Calculated properties

monoclinic ZrO2 (P21/c), Au on Zr's site, net spin 1 μB at charge -2 and 0 μB at charge -3, in a metastable form at charge -2; HISS (remark: it has rearranged away from the named sites); total mass-weighted distortion ΔQ (-2/-3) 16.24 amu^½ Å; ΔR_max between charge states -2 and -3 1.09 Å
uncoated wurtzite-phase ZnO (101̄0), ordered monolayer of the phosphonic acid C11H25O4P (R-PO(OH)2 → RPO3H* + H*, R = 11-hydroxyundecyl, H* on a surface anion), 2.39 molecules/nm², 2 per cell; r2SCAN+rVV10 on rev-vdW-DF2 geometries (remark: this kind of calculation missed its lab check; such changes were mostly too negative; protons moved, so the layer isn't quite the equation's product); vacuum level shift ΔE_vac on coating, excluding band bending 0.35 eV
SiH(CH₃)₃* dissociation to Si(CH₃)₃* + H* on I/Mo(110) with 5.3 I atoms/nm², slab cell with a surface area of 1.12 nm²; rev-vdW-DF2 (remark: this method missed its lab check on clean surfaces' barriers); activation energy (Ea) relative to the adsorbed reactant state 0.58 eV
4H-CSi, Sc atom occupying a Si lattice site next to a Cl atom occupying a C lattice site, 4H polytype, charge -1, spin 1/2, on the hexagonal site of C and the quasi-cubic site of Si, about C1 symmetry, nucleus: Cl with 2 Si at 2.14 to 2.38 Å and 1 Sc at 2.33 Å, part of the defect, 2.38 Å from the atom with the most spin; DD-PBE0 on HSE06 geometries; ³⁵Cl nuclear quadrupole coupling constant e²qQ/h -19.7 MHz; Voronoi spin population of the atom 0.026 electrons
gaseous Ta(NtBu)(NH2), name: amido(tert-butylimido)tantalum; CCSD(T)//ωB97X-D3(BJ) (remark: not checked against measurements; spin-contaminated); vertical IE 6.49 eV; adiabatic ionization potential 6.43 eV; vertical electron affinity 0.49 eV; adiabatic electron affinity Eea 0.76 eV
interstitial O in amorphous In-Ga-Zn-O with an In:Ga:Zn atomic ratio of 1:4:1, site hosting a peroxo group at defect charge 0, one O having Ga neighbors at 1.92 and 1.95 Å, its partner Ga at 2.03 Å and Zn at 2.06 Å; r2SCAN (remark: a learned potential made the glass; not checked against measurements, and a related check on crystals missed; a single hole may be bound too weakly; one site in one model; includes a lasting rearrangement of the glass); effective correlation energy U_eff -0.52 eV
β-Si₃N₄ (0001) surface with NH₂ and NH densities of 6.0 and 6.0 nm⁻², respectively, reaction N-H* + Ni(acac)2 → N-Ni(acac)* + Hacac (first ligand exchange), in-plane supercell area 1.50 nm²; HSE06-D3(BJ)//r2SCAN+rVV10 (remark: r2SCAN+rVV10 missed its lab check on barriers; a spin crossing wasn't calculated; the path ends above the lowest product, and the step's own rise may be far lower); energetic span of the reaction path, desorption included (largest rise from any state to a later one) 2.25 eV
SiGe (F-43m) with O on 6.25% of the Ge sites (1.5×10²¹ cm⁻³), ordered alloy, periodic array of neutral dopants, at the undoped r2SCAN lattice, site symmetry mm2, no spin-orbit coupling; LAK on r2SCAN geometries (remark: not checked against measurements; the host is distorted throughout the cell; the valence band edge is ill-defined); calculated ⟨E⟩ − Ev of the impurity band in the bandgap 0.66 eV; calculated energy of the in-gap impurity band bottom with respect to the valence band edge 0.40 eV; calculated maximum energy of the in-gap impurity band (IB), referenced to Ev 1.11 eV; fractional occupancy f of the in-gap impurity band 0.0 %; fraction of the in-gap impurity band localized on O 2 %; contribution of the atoms neighboring O to the in-gap impurity band 43 %
solid C12H24B2O4 (SMILES CC1(C)OB(B2OC(C)(C)C(C)(C)O2)OC1(C)C), molecular crystal, space group P21/c, 2 formula units per primitive cell, an ordered model of a disordered crystal; rev-vdW-DF2; mass density 1.156 g/cm³; unit-cell length along the unique axis 7.444 Å; lowest optical phonon frequency at Γ 33 cm^-1
O₂ on chlorinated α-Al₂O₃(0001) exposing 5.1 terminal Cl and 5.1 bridging OH per 100 Å², molecular adsorption, coverage 0.73 nm⁻²; ωB97M-V//r2SCAN+rVV10 (remark: not checked against measurements); adsorption energy E_ads (negative = exothermic) -0.08 eV
(101) surface of α-cristobalite SiO₂ with 4.9 Q³ silanols per nm², reaction O-WF5* + MeNH2 → O-WF4(NHMe)* + HF (co-reactant's ligand exchange; following O-H* + WF6 → O-WF5* + HF; the grafted W is bonded to one O of the surface), A_cell = 1.63 nm²; HSE06-D3(BJ)//r2SCAN+rVV10; calculated HOMO–LUMO gap of the thin slab before reaction (including surface states) 4.51 eV; vacuum-referenced highest occupied level of the unreacted slab -9.41 eV; slab ε_LUMO referenced to the vacuum level (before reaction) -4.90 eV; calculated E_gap (thin slab, incl. surface states, after reaction, any gas product removed) 4.21 eV; E_HOMO − E_vac of the slab after the reaction step with any gaseous product removed -8.47 eV; post-reaction slab LUMO (vs. vacuum, any volatile product removed) -4.25 eV
ZnS (wurtzite), Cd content 16.7% of cation sites, zero pressure, single Zn₄₀Cd₈S₄₈ SQS realization, uniform (no nucleation or domain walls) switching through the layered hexagonal structure; r2SCAN+rVV10; VTS per cation 40.47 Å^3; axial ratio c/a of the saddle-point configuration 1.453; calculated bandgap energy (at the transition state) 1.86 eV
cubic AlAs, vacancy on the As sublattice next to a C atom occupying an As lattice site, charge +2, Cs symmetry, local vibrational mode: the 3rd highest of 8, mainly a stretch of Al-C; PBEsol at r2SCAN's lattice (remark: the structure may be metastable in r2SCAN); harmonic wavenumber for a supercell of 64 lattice sites with single-k-point sampling 563 cm^-1
bare Ir(111), surface Ir atom (bonded to 9 Ir, and to W of the adsorbate; 0.1 Å above the adsorbate-free surface's top heavy atom) beside the adsorbed product of the step WCl5 → WCl4* + Cl*, coverage 0.98 per nm²; PBEsol ΔSCF on r2SCAN+rVV10 geometries (remark: its lab check passed, but had no case like this; the product may have lower forms); Ir 4f7/2 core-level binding energy (CLBE, Fermi-level reference, aligned to one measured peak) 60.80 eV; EB(Ir 4f7/2) − EB(substrate Ir 4f7/2) 0.00 eV
clean adatom-covered Ge(111)-(2×2) surface, reaction GeH3SiH3(g) → GeH2SiH3* + H* (dissociative adsorption; GeH2SiH3 goes to the Ge rest atom and H to the Ge adatom) at an adatom and the nearest rest atom (bare Ge and bare Ge), in-plane supercell area 1.66 nm²; transition-state theory on rev-vdW-DF2//r2SCAN+rVV10 (remark: r2SCAN+rVV10 missed its lab check on barriers; a lower path may exist); common logarithm of the barrier-crossing frequency per free site, in s⁻¹, from the gas at 1 Torr and 300 °C -2.5; common logarithm of the barrier-crossing frequency per free site, in s⁻¹, from the gas at 1 Torr and 400 °C -2.0; common logarithm of the barrier-crossing frequency per free site, in s⁻¹, from the gas at 1 Torr and 500 °C -1.5; log10(k/s⁻¹) from the adsorbed state at 300 °C 5.1; log10(k/s⁻¹) from the adsorbed state at 400 °C 6.0; log10(k/s⁻¹) from the adsorbed state at 500 °C 6.6
isolated Cu adatom on Al(111) whose top layer contains Bi at a fraction of 1/4; PBEsol (remark: the same calculation in r2SCAN+rVV10 missed its lab check on metal adatoms; the adatom is metastable, as it's lower once it enters or rearranges the surface; the adatom is partly embedded, or the surface buckles under it; the added element's arrangement is assumed); atomic adsorption energy with respect to the isolated atom (negative means binding) -3.379 eV
a bilayer of MoSiGeN4 (N-Si-N-Mo-N-Ge-N from the bottom) on WSi2N4 sliding from AbBcBbA BcCaCcB to AbBcBbA CaAbAaC stacking, sites lettered from the bottom, anions in capitals, strained to a common lattice; LDA (remark: not checked against measurements); peak interlayer shear stress (out of AbBcBbA BcCaCcB stacking) 443 MPa
the reaction C2H5* → C2H4* + H* on Al/Ru-terminated RuAl(110); rev-vdW-DF2 (remark: not checked against measurements); reaction energy for separately adsorbed reactants and products -0.46 eV
monoclinic HfO2(010) between Mo(110) electrodes, O atom (bonded to 3 Hf at 2.06 to 2.08 Å; 2.5 Å from the defect's centre; 3.5 Å into the monoclinic HfO2(010) from the electrode's outer plane) at an O vacancy (4.0 Å into the monoclinic HfO2(010) from the electrode's outer plane) in a stack; r2SCAN ΔSCF (remark: atoms' shifts narrowly missed their lab check; one small model of the interface; the oxide's binding energies are probably too high); O 1s XPS peak position in binding energy (EF = 0, calibrated to one measured peak) 530.92 eV
polar Pca2₁ HfO₂ containing Ba on 6.25% of cation sites together with compensating O-site vacancies on 3.12% of O sites, (111) thin film under 0% biaxial strain, one quasirandom Hf₃₀Ba₂O₆₂ supercell; LDA (remark: not checked against measurements); calculated bandgap energy (counting any defect levels) 3.78 eV
amorphous HfO₂ with 6.7 OH groups/nm², Al atom (bonded to 3 N, and to O of the surface) of intact adsorbed Al(NMe2)3, 0.84 nm⁻² coverage; r2SCAN+rVV10 (remark: one small patch, and a learned potential made the glass; at best metastable, as a reacted form is lower); shortest Al–N bond 1.81 Å; longest Al–N bond 1.91 Å; Al(adsorbate)-O(surface) bond distance 1.82 Å; Δz above the uppermost heavy atom of the adsorbate-free surface 0.5 Å
amorphous gallium zinc oxide with an atomic Ga:Zn ratio of 5:1, Zn atom (bonded to 5 O; to 4 O without the defect; 3.73 Å from the defect) at an O vacancy with one H 2.9 Å away (charge -1; as H on metal; the missing O was bonded to 3 Ga; the metals nearest to the vacant site are Ga at 1.5 Å, Ga at 1.6 Å, Ga at 2.1 Å, Ga at 3.1 Å and Ga at 3.5 Å); HSE06 on r2SCAN geometries (remark: such values missed their lab check; a learned potential made the glass; metals trap two of the electrons); ⁶⁷Zn quadrupolar coupling constant C_Q 12.3 MHz
amorphous gallium zinc oxide with an atomic Ga:Zn ratio of 2:1, Ga atom (neighbours O at 1.80, 1.84, 1.85 and 1.89 Å; nearest metal Ga at 2.95 Å; 4.45 Å from the defect) at an O vacancy (charge +1; the missing O was bonded to 2 Ga and 1 Zn; nearest metals Ga at 1.6 Å, Zn at 1.8 Å, Ga at 3.1 Å, Zn at 3.3 Å and Ga at 3.5 Å); r2SCAN (remark: not checked against measurements; a learned potential made the glass; this method's Ga and In couplings were 30 to 70% too small in two measured radicals; the isotropic part lacks core polarization; this form is never the stable one in HSE06); ⁶⁹Ga isotropic hyperfine coupling constant 87.6 MHz; principal value of A(⁶⁹Ga) with the smallest magnitude 84.2 MHz; ⁶⁹Ga hyperfine tensor eigenvalue of second-largest magnitude 84.4 MHz; principal ⁶⁹Ga hyperfine coupling constant of largest magnitude 94.2 MHz
a Ga vacancy near the interface of HfO2 on GaN(0001), 6.1 Å into the GaN from interface 1, the Ga face, (0001), of GaN against HfO2, at a site bonded to 4 N; r2SCAN (remark: one site in one model; not converged with the cell's size; the same calculation in HSE06 missed its lab check); Hubbard U of the defect level, U_eff, with q = -2 as the middle charge state 0.07 eV
amorphous indium gallium oxide with an atomic In:Ga ratio of 1:5, Ga atom (bonded to 4 O; to 5 O without the defect; 1.99 Å from the defect) at an O vacancy (charge +2; the missing O was bonded to 3 Ga; nearest metals Ga at 1.6 Å, Ga at 2.0 Å, Ga at 2.1 Å, In at 2.9 Å and Ga at 3.6 Å); LAK on r2SCAN geometries (remark: such values missed their lab check; a learned potential made the glass); ⁷¹Ga C_Q -26.9 MHz
the aqueous oxidation of the Ge-Si bond of Ge(OH)-Si at a corner of a ten-atom cage cut from silicon and capped with H, as on a (111) face, with Si elsewhere (a cluster model of SiGe) by H2O2, 3 further explicit waters, etchant at 1 mol/L, multistep oxidation; LC-ωPBE-D3(BJ)/SMD//B3LYP-D4 (remark: this method missed its lab check); Gibbs free energy of the product complex relative to the separated reactants at 25 °C -400.2 kJ mol⁻¹
reaction Hf(CH3O)(MeCp)(CH3)* → Hf(CH3O)(CH3)* + (MeCp)* on Si-terminated HfSi(210) (axes b < c < a); rev-vdW-DF2 (remark: the barrier may be too low, as DFT didn't follow the whole path; a much lower path may exist); Hf-C separation at the saddle point for the dissociating bond 3.59 Å; imaginary frequency of the transition state (magnitude, rigid slab) 17 cm^-1; net charge on the adsorbate at the saddle point (Bader partitioning) -0.15 e; ZPE(TS) − ZPE(reactant state) -0.03 eV
rutile GeO₂ (P4₂/mnm, tetragonal), Fe atom occupying a Ge lattice site, charge +1, spin 3/2, about D2h symmetry, nucleus: Ge with 6 O at 1.87 to 1.97 Å, 3.47 Å from the atom with the most spin, mean of 4 alike; PBEsol on HSE06 geometries (remark: not a gapped ground state in this method); Voronoi spin population of the atom 0.000 electrons
amorphous Ga2O3, O atom (bonded to 3 Ga; 2.83 Å from the defect) at interstitial H (charge -1; as a hydroxyl; nearest metals Ga at 2.4 Å, Ga at 2.6 Å, Ga at 2.6 Å, Ga at 2.7 Å and Ga at 2.8 Å); r2SCAN (remark: not checked against measurements; a learned potential made the glass; metals trap two of the electrons; includes a lasting rearrangement of the glass; without the cell's charged background, about 0.2 eV higher per unit of positive charge; with the core hole its sign may differ); initial-state contribution to the O 1s binding energy shift from the average over O atoms in the defect-free film -0.03 eV; defect-induced initial-state shift in the O 1s binding energy of the same atom 0.18 eV
Ti2CN (I41/amd), O migration by the interstitial mechanism, at rest O takes a site of N and pushes that atom out, in the fastest direction, along [001], under 1 bar each of H2O and H2, as if the solution stayed dilute and no compound formed; RPBE + harmonic transition-state theory on rescaled r2SCAN geometries and vibrations (remark: not checked against measurements; the lowest interstitial has a host atom off its site, which may take a high barrier to reach; in the undisturbed crystal it would dissolve less, bind to vacancies much more strongly and perhaps move faster; reaching this path from the most stable site may cost more); log10 P (permeability in atoms/m/s, T = 100 °C) -47.7; log10 P (permeability in atoms/m/s, T = 400 °C) -17.5; log10 P (permeability in atoms/m/s, T = 800 °C) -3.4
amorphous mixed oxide of indium, gallium and zinc in the atomic proportions 1:2:1, In atom (bonded to 5 O; 3.66 Å from the defect) at an O vacancy holding two H (charge +2; as one H on metal and a hydroxyl; the missing O was bonded to 2 Ga and 1 Zn; nearest metals Ga at 1.7 Å, Zn at 2.1 Å, Ga at 2.9 Å, Ga at 3.1 Å and Zn at 3.3 Å); r2SCAN (remark: such values missed their lab check, which had only other elements; a learned potential made the glass; includes a lasting rearrangement of the glass); indium-115 quadrupolar coupling C_Q 98 MHz; EFG asymmetry parameter η 0.50
H-passivated InN(0001), except at the reaction site, reaction OH* + H* → H2O(g) (recombinative desorption) at two neighbouring top atoms (In-OH and In-H), H on 3 of every 4 surface atoms, 1.30 nm² slab cell; HSE06-D3(BJ)//r2SCAN+rVV10 (remark: r2SCAN+rVV10 missed its lab check on barriers; the surface rearranged as it relaxed); Ea 1.30 eV; energetic span of the reaction path, desorption included (largest rise from any state to a later one) 1.37 eV